Calculated properties

Within r²SCAN, an O atom (bonded to 1 In, 1 Ga and 1 Zn; 3.61 Å from the defect) at an O vacancy holding two H (charge 0; as two H on metals; the missing O was bonded to 1 Ga and 2 Zn; nearest metals Ga at 1.8 Å, Zn at 2.0 Å, Zn at 2.8 Å, In at 2.9 Å and Ga at 3.7 Å) in amorphous InGaZnO4 of low density (4.75 g/cm³) (remark: such values missed their lab check; a learned potential made the glass) is found to have a quadrupole coupling C_Q of ¹⁷O of 4.30 MHz and a field-gradient asymmetry η of 0.62. Ru3Al2B2 in Cmmm (r2SCAN structure, axes c < a < b) was studied in LAK + Boltzmann transport with a constant relaxation time (remark: the same calculation in r2SCAN missed its lab check on Hall coefficients for a constant mean free path), where its ordinary weak-field Hall coefficient at 295 K (negative if electron-like) (field along a) equals 1.74 ×10⁻¹⁰ m³/C, its ordinary weak-field Hall coefficient at 295 K (negative if electron-like) (field along b) equals 2.28 ×10⁻¹⁰ m³/C, its ordinary weak-field Hall coefficient at 295 K (negative if electron-like) (field along c) equals 4.08 ×10⁻¹⁰ m³/C and its ordinary weak-field Hall coefficient at 295 K (negative if electron-like) (averaged over directions) equals 2.70 ×10⁻¹⁰ m³/C.